Formula, Case, Functional, Remark, Result
gaseous BH2Me, name: methylborane, G0W0@ωB97X-D3(BJ)//ωB97X-D3(BJ), not checked against measurements, "EB of occupied level 6 (numbered from the HOMO, degenerate levels grouped) 23.1 eV"
gaseous GeH2(OH2), name: aquadihydridogermanium, G0W0@ωB97X-D3(BJ)//ωB97X-D3(BJ), not checked against measurements, "EB of occupied level 6 (numbered from the HOMO, degenerate levels grouped) 20.5 eV; EB of occupied level 7 (numbered from the HOMO, degenerate levels grouped) 34.1 eV"